formula & method & remark & formation energy relative to HF(g), SiH$_4$(g) and H$_2$(g) [eV] \\
\hline
SiF3 adsorbed on Co/Si-terminated CoSi2(110) & rev-vdW-DF2 & this method missed its lab check & -4.61 \\